DFT results

[PBEsol + Boltzmann transport with a constant mean free path] Ba (space group Fm-3m), r2SCAN structure (remark: not checked against measurements; the lattice has imaginary phonons at 295 K in one or more functionals): orbital magnetoresistance with the field perpendicular to the current (three-axis average, field × mean free path = 100 T nm) = 2.0 %, orbital magnetoresistance with the field perpendicular to the current (three-axis average, field × mean free path = 1000 T nm) = 90 %, longitudinal orbital MR (three-axis average, field × mean free path = 100 T nm) = 1.5 %, longitudinal orbital MR (three-axis average, field × mean free path = 1000 T nm) = 40 %
[PBEsol + Boltzmann transport with a constant mean free path] MgZr2 (space group R-3m), r2SCAN structure (remark: not checked against measurements): orbital magnetoresistance with the field perpendicular to the current (three-axis average, field × mean free path = 100 T nm) = 1.3 %, orbital magnetoresistance with the field perpendicular to the current (three-axis average, field × mean free path = 1000 T nm) = 48 %, longitudinal orbital MR (three-axis average, field × mean free path = 100 T nm) = 0.61 %, longitudinal orbital MR (three-axis average, field × mean free path = 1000 T nm) = 22 %
[r²SCAN + Boltzmann transport with a constant mean free path] rock-salt YTe, geometry optimized at the r²SCAN level (remark: not checked against measurements; without dispersion, so weakly bound layers or chains may lie too far apart; the lattice has imaginary phonons at 295 K in one or more functionals): orbital magnetoresistance with the field perpendicular to the current (three-axis average, field × mean free path = 100 T nm) = 0.89 %, orbital magnetoresistance with the field perpendicular to the current (three-axis average, field × mean free path = 1000 T nm) = 14 %, longitudinal orbital MR (three-axis average, field × mean free path = 100 T nm) = 0.57 %, longitudinal orbital MR (three-axis average, field × mean free path = 1000 T nm) = 3.9 %
[r²SCAN + spin-orbit coupling + Boltzmann transport with a constant mean free path] orthorhombic CuBi (space group Pmma, no. 51), geometry optimized at the r²SCAN level, axis convention b < a < c (remark: not checked against measurements; without dispersion, so weakly bound layers or chains may lie too far apart): orbital magnetoresistance with the field perpendicular to the current (three-axis average, field × mean free path = 100 T nm) = 2.3 %, orbital magnetoresistance with the field perpendicular to the current (three-axis average, field × mean free path = 1000 T nm) = 56 %, longitudinal orbital MR (three-axis average, field × mean free path = 100 T nm) = 1.3 %, longitudinal orbital MR (three-axis average, field × mean free path = 1000 T nm) = 21 %
[PBEsol + Boltzmann transport with a constant mean free path] LaNi (space group Cmcm), r2SCAN structure, axes a < c < b (remark: not checked against measurements): orbital magnetoresistance with the field perpendicular to the current (three-axis average, field × mean free path = 100 T nm) = 1.4 %, orbital magnetoresistance with the field perpendicular to the current (three-axis average, field × mean free path = 1000 T nm) = 30 %, longitudinal orbital MR (three-axis average, field × mean free path = 100 T nm) = 0.89 %, longitudinal orbital MR (three-axis average, field × mean free path = 1000 T nm) = 19 %
[LAK + Boltzmann transport with a constant mean free path] WC-type NbN (space group P-6m2, no. 187), geometry optimized at the r²SCAN level (remark: not checked against measurements): orbital magnetoresistance with the field perpendicular to the current (three-axis average, field × mean free path = 100 T nm) = 1.4 %, orbital magnetoresistance with the field perpendicular to the current (three-axis average, field × mean free path = 1000 T nm) = 110 %, longitudinal orbital MR (three-axis average, field × mean free path = 100 T nm) = 0.034 %, longitudinal orbital MR (three-axis average, field × mean free path = 1000 T nm) = 0.81 %
[PBEsol + Boltzmann transport with a constant mean free path] orthorhombic ScRhSi2 (space group Pnma, no. 62), geometry optimized at the r²SCAN level, axis convention b < a < c (remark: not checked against measurements): orbital magnetoresistance with the field perpendicular to the current (three-axis average, field × mean free path = 100 T nm) = 3.0 %, orbital magnetoresistance with the field perpendicular to the current (three-axis average, field × mean free path = 1000 T nm) = 70 %, longitudinal orbital MR (three-axis average, field × mean free path = 100 T nm) = 1.3 %, longitudinal orbital MR (three-axis average, field × mean free path = 1000 T nm) = 21 %
[PBEsol + Boltzmann transport with a constant mean free path] famatinite Cu3SbS4, geometry optimized at the r²SCAN level (remark: not checked against measurements; it has a gap, or nearly one, in some functional, so may be no metal): orbital magnetoresistance with the field perpendicular to the current (three-axis average, field × mean free path = 100 T nm) = 2.5 %, orbital magnetoresistance with the field perpendicular to the current (three-axis average, field × mean free path = 1000 T nm) = 88 %, longitudinal orbital MR (three-axis average, field × mean free path = 100 T nm) = 2.0 %, longitudinal orbital MR (three-axis average, field × mean free path = 1000 T nm) = 27 %
[PBEsol + Boltzmann transport with a constant mean free path] hexagonal CaHg2 (space group P6/mmm, no. 191), geometry optimized at the r²SCAN level (remark: not checked against measurements): orbital magnetoresistance with the field perpendicular to the current (three-axis average, field × mean free path = 100 T nm) = 1.8 %, orbital magnetoresistance with the field perpendicular to the current (three-axis average, field × mean free path = 1000 T nm) = 37 %, longitudinal orbital MR (three-axis average, field × mean free path = 100 T nm) = 0.69 %, longitudinal orbital MR (three-axis average, field × mean free path = 1000 T nm) = 12 %
[r²SCAN + Boltzmann transport with a constant mean free path] PtIn2 (space group Fm-3m), r2SCAN structure (remark: not checked against measurements): orbital magnetoresistance with the field perpendicular to the current (three-axis average, field × mean free path = 100 T nm) = 0.41 %, orbital magnetoresistance with the field perpendicular to the current (three-axis average, field × mean free path = 1000 T nm) = 17 %, longitudinal orbital MR (three-axis average, field × mean free path = 100 T nm) = 0.24 %, longitudinal orbital MR (three-axis average, field × mean free path = 1000 T nm) = 10 %
[HSE06 + Boltzmann transport with a constant mean free path] SrNiGe2 (space group Cmcm), r2SCAN structure, axes c < a < b (remark: not checked against measurements): orbital magnetoresistance with the field perpendicular to the current (three-axis average, field × mean free path = 100 T nm) = 1.6 %, orbital magnetoresistance with the field perpendicular to the current (three-axis average, field × mean free path = 1000 T nm) = 40 %, longitudinal orbital MR (three-axis average, field × mean free path = 100 T nm) = 0.60 %, longitudinal orbital MR (three-axis average, field × mean free path = 1000 T nm) = 13 %
[r²SCAN + spin-orbit coupling + Boltzmann transport with a constant mean free path] Pt3Tl2 (space group P63/mmc), r2SCAN structure (remark: not checked against measurements): orbital magnetoresistance with the field perpendicular to the current (three-axis average, field × mean free path = 100 T nm) = 4.5 %, orbital magnetoresistance with the field perpendicular to the current (three-axis average, field × mean free path = 1000 T nm) = 110 %, longitudinal orbital MR (three-axis average, field × mean free path = 100 T nm) = 1.2 %, longitudinal orbital MR (three-axis average, field × mean free path = 1000 T nm) = 11 %
[HSE06 + Boltzmann transport with a constant mean free path] C15 LaRh2 (space group Fd-3m, no. 227), geometry optimized at the r²SCAN level (remark: not checked against measurements): orbital magnetoresistance with the field perpendicular to the current (three-axis average, field × mean free path = 100 T nm) = 1.9 %, orbital magnetoresistance with the field perpendicular to the current (three-axis average, field × mean free path = 1000 T nm) = 53 %, longitudinal orbital MR (three-axis average, field × mean free path = 100 T nm) = 0.57 %, longitudinal orbital MR (three-axis average, field × mean free path = 1000 T nm) = 9.4 %
[LAK + Boltzmann transport with a constant mean free path] tetragonal Hf3Sb (space group I-4, no. 82), geometry optimized at the r²SCAN level (remark: not checked against measurements): orbital magnetoresistance with the field perpendicular to the current (three-axis average, field × mean free path = 100 T nm) = 2.5 %, orbital magnetoresistance with the field perpendicular to the current (three-axis average, field × mean free path = 1000 T nm) = 64 %, longitudinal orbital MR (three-axis average, field × mean free path = 100 T nm) = 1.1 %, longitudinal orbital MR (three-axis average, field × mean free path = 1000 T nm) = 23 %
[PBEsol + Boltzmann transport with a constant mean free path] cubic PdBe5 (space group F-43m, no. 216), geometry optimized at the r²SCAN level (remark: not checked against measurements): orbital magnetoresistance with the field perpendicular to the current (three-axis average, field × mean free path = 100 T nm) = 0.97 %, orbital magnetoresistance with the field perpendicular to the current (three-axis average, field × mean free path = 1000 T nm) = 68 %, longitudinal orbital MR (three-axis average, field × mean free path = 100 T nm) = 0.21 %, longitudinal orbital MR (three-axis average, field × mean free path = 1000 T nm) = 4.3 %
[LAK + Boltzmann transport with a constant mean free path] orthorhombic Lu2ReC2 (space group Pnma, no. 62), geometry optimized at the r²SCAN level, axis convention b < a < c (remark: not checked against measurements): orbital magnetoresistance with the field perpendicular to the current (three-axis average, field × mean free path = 100 T nm) = 1.2 %, orbital magnetoresistance with the field perpendicular to the current (three-axis average, field × mean free path = 1000 T nm) = 33 %, longitudinal orbital MR (three-axis average, field × mean free path = 100 T nm) = 0.57 %, longitudinal orbital MR (three-axis average, field × mean free path = 1000 T nm) = 16 %
[HSE06 + Boltzmann transport with a constant mean free path] BaPtCd2 (space group Cmcm), r2SCAN structure, axes a < c < b (remark: not checked against measurements): orbital magnetoresistance with the field perpendicular to the current (three-axis average, field × mean free path = 100 T nm) = 3.1 %, orbital magnetoresistance with the field perpendicular to the current (three-axis average, field × mean free path = 1000 T nm) = 73 %, longitudinal orbital MR (three-axis average, field × mean free path = 100 T nm) = 1.7 %, longitudinal orbital MR (three-axis average, field × mean free path = 1000 T nm) = 25 %
[r²SCAN + spin-orbit coupling + Boltzmann transport with a constant mean free path] Nb4V2Si5 (space group Ibam), r2SCAN structure, axes c < a < b (remark: not checked against measurements): orbital magnetoresistance with the field perpendicular to the current (three-axis average, field × mean free path = 100 T nm) = 4.8 %, orbital magnetoresistance with the field perpendicular to the current (three-axis average, field × mean free path = 1000 T nm) = 98 %, longitudinal orbital MR (three-axis average, field × mean free path = 100 T nm) = 2.2 %, longitudinal orbital MR (three-axis average, field × mean free path = 1000 T nm) = 27 %
[HSE06 + Boltzmann transport with a constant mean free path] rhombohedral Zr2Be17 (space group R-3m, no. 166), geometry optimized at the r²SCAN level (remark: not checked against measurements): orbital magnetoresistance with the field perpendicular to the current (three-axis average, field × mean free path = 100 T nm) = 3.3 %, orbital magnetoresistance with the field perpendicular to the current (three-axis average, field × mean free path = 1000 T nm) = 66 %, longitudinal orbital MR (three-axis average, field × mean free path = 100 T nm) = 1.9 %, longitudinal orbital MR (three-axis average, field × mean free path = 1000 T nm) = 30 %
[PBEsol + Boltzmann transport with a constant mean free path] tetragonal LaI2 (space group I4/mmm, no. 139), geometry optimized at the r²SCAN level (remark: not checked against measurements; without dispersion, so weakly bound layers or chains may lie too far apart): orbital magnetoresistance with the field perpendicular to the current (three-axis average, field × mean free path = 100 T nm) = 0.29 %, orbital magnetoresistance with the field perpendicular to the current (three-axis average, field × mean free path = 1000 T nm) = 18 %, longitudinal orbital MR (three-axis average, field × mean free path = 100 T nm) = 0.30 %, longitudinal orbital MR (three-axis average, field × mean free path = 1000 T nm) = 17 %
[PBEsol + Boltzmann transport with a constant mean free path] hexagonal Zr5SiSb3 (space group P63/mcm, no. 193), geometry optimized at the r²SCAN level (remark: not checked against measurements): orbital magnetoresistance with the field perpendicular to the current (three-axis average, field × mean free path = 100 T nm) = 4.8 %, orbital magnetoresistance with the field perpendicular to the current (three-axis average, field × mean free path = 1000 T nm) = 87 %, longitudinal orbital MR (three-axis average, field × mean free path = 100 T nm) = 2.6 %, longitudinal orbital MR (three-axis average, field × mean free path = 1000 T nm) = 34 %
[LAK + Boltzmann transport with a constant mean free path] C15 CuBe2, geometry optimized at the r²SCAN level (remark: not checked against measurements): orbital magnetoresistance with the field perpendicular to the current (three-axis average, field × mean free path = 100 T nm) = 1.3 %, orbital magnetoresistance with the field perpendicular to the current (three-axis average, field × mean free path = 1000 T nm) = 37 %, longitudinal orbital MR (three-axis average, field × mean free path = 100 T nm) = 0.61 %, longitudinal orbital MR (three-axis average, field × mean free path = 1000 T nm) = 9.8 %
[PBEsol + Boltzmann transport with a constant mean free path] hexagonal TiAs (space group P63/mmc, no. 194), geometry optimized at the r²SCAN level (remark: not checked against measurements): orbital magnetoresistance with the field perpendicular to the current (three-axis average, field × mean free path = 100 T nm) = 3.0 %, orbital magnetoresistance with the field perpendicular to the current (three-axis average, field × mean free path = 1000 T nm) = 66 %, longitudinal orbital MR (three-axis average, field × mean free path = 100 T nm) = 1.7 %, longitudinal orbital MR (three-axis average, field × mean free path = 1000 T nm) = 22 %
[LAK + Boltzmann transport with a constant mean free path] rutile PtO2 (space group P42/mnm), r2SCAN structure (remark: not checked against measurements; it has a gap, or nearly one, in some functional, so may be no metal; the lattice has imaginary phonons at 295 K in one or more functionals): orbital magnetoresistance with the field perpendicular to the current (three-axis average, field × mean free path = 100 T nm) = 1.2 %, orbital magnetoresistance with the field perpendicular to the current (three-axis average, field × mean free path = 1000 T nm) = 61 %, longitudinal orbital MR (three-axis average, field × mean free path = 100 T nm) = 0.67 %, longitudinal orbital MR (three-axis average, field × mean free path = 1000 T nm) = 21 %
[PBEsol + Boltzmann transport with a constant mean free path] tetragonal KCu4S3 (space group P4/mmm, no. 123), geometry optimized at the r²SCAN level (remark: not checked against measurements): orbital magnetoresistance with the field perpendicular to the current (three-axis average, field × mean free path = 100 T nm) = 0.81 %, orbital magnetoresistance with the field perpendicular to the current (three-axis average, field × mean free path = 1000 T nm) = 33 %, longitudinal orbital MR (three-axis average, field × mean free path = 100 T nm) = 0.25 %, longitudinal orbital MR (three-axis average, field × mean free path = 1000 T nm) = 4.3 %
[r²SCAN + spin-orbit coupling + Boltzmann transport with a constant mean free path] hexagonal ZrReSi (space group P-62m, no. 189), geometry optimized at the r²SCAN level (remark: not checked against measurements): orbital magnetoresistance with the field perpendicular to the current (three-axis average, field × mean free path = 100 T nm) = 1.9 %, orbital magnetoresistance with the field perpendicular to the current (three-axis average, field × mean free path = 1000 T nm) = 49 %, longitudinal orbital MR (three-axis average, field × mean free path = 100 T nm) = 0.90 %, longitudinal orbital MR (three-axis average, field × mean free path = 1000 T nm) = 15 %
[PBEsol + Boltzmann transport with a constant mean free path] hexagonal NbReSi (space group P-62m, no. 189), geometry optimized at the r²SCAN level (remark: not checked against measurements): orbital magnetoresistance with the field perpendicular to the current (three-axis average, field × mean free path = 100 T nm) = 1.9 %, orbital magnetoresistance with the field perpendicular to the current (three-axis average, field × mean free path = 1000 T nm) = 51 %, longitudinal orbital MR (three-axis average, field × mean free path = 100 T nm) = 0.96 %, longitudinal orbital MR (three-axis average, field × mean free path = 1000 T nm) = 20 %
[r²SCAN + Boltzmann transport with a constant mean free path] orthorhombic Pd2Zn (space group Pnma, no. 62), geometry optimized at the r²SCAN level, axis convention b < a < c (remark: not checked against measurements): orbital magnetoresistance with the field perpendicular to the current (three-axis average, field × mean free path = 100 T nm) = 2.9 %, orbital magnetoresistance with the field perpendicular to the current (three-axis average, field × mean free path = 1000 T nm) = 49 %, longitudinal orbital MR (three-axis average, field × mean free path = 100 T nm) = 0.88 %, longitudinal orbital MR (three-axis average, field × mean free path = 1000 T nm) = 13 %
[PBEsol + Boltzmann transport with a constant mean free path] orthorhombic NbNiP2 (space group Pnma, no. 62), geometry optimized at the r²SCAN level, axis convention b < a < c (remark: not checked against measurements): orbital magnetoresistance with the field perpendicular to the current (three-axis average, field × mean free path = 100 T nm) = 2.0 %, orbital magnetoresistance with the field perpendicular to the current (three-axis average, field × mean free path = 1000 T nm) = 53 %, longitudinal orbital MR (three-axis average, field × mean free path = 100 T nm) = 0.86 %, longitudinal orbital MR (three-axis average, field × mean free path = 1000 T nm) = 22 %
[PBEsol + Boltzmann transport with a constant mean free path] cubic Y3SnC (space group Pm-3m, no. 221), geometry optimized at the r²SCAN level (remark: not checked against measurements): orbital magnetoresistance with the field perpendicular to the current (three-axis average, field × mean free path = 100 T nm) = 0.42 %, orbital magnetoresistance with the field perpendicular to the current (three-axis average, field × mean free path = 1000 T nm) = 12 %, longitudinal orbital MR (three-axis average, field × mean free path = 100 T nm) = 0.082 %, longitudinal orbital MR (three-axis average, field × mean free path = 1000 T nm) = 1.6 %
[r²SCAN + Boltzmann transport with a constant mean free path] orthorhombic TiPtSi (space group Pnma, no. 62), geometry optimized at the r²SCAN level, axis convention b < a < c (remark: not checked against measurements): orbital magnetoresistance with the field perpendicular to the current (three-axis average, field × mean free path = 100 T nm) = 4.2 %, orbital magnetoresistance with the field perpendicular to the current (three-axis average, field × mean free path = 1000 T nm) = 170 %, longitudinal orbital MR (three-axis average, field × mean free path = 100 T nm) = 0.91 %, longitudinal orbital MR (three-axis average, field × mean free path = 1000 T nm) = 18 %
[r²SCAN + Boltzmann transport with a constant mean free path] rock-salt ScSe (space group Fm-3m), r2SCAN structure (remark: not checked against measurements; the lattice has imaginary phonons at 295 K in one or more functionals): orbital magnetoresistance with the field perpendicular to the current (three-axis average, field × mean free path = 100 T nm) = 0.72 %, orbital magnetoresistance with the field perpendicular to the current (three-axis average, field × mean free path = 1000 T nm) = 12 %, longitudinal orbital MR (three-axis average, field × mean free path = 100 T nm) = 0.48 %, longitudinal orbital MR (three-axis average, field × mean free path = 1000 T nm) = 3.6 %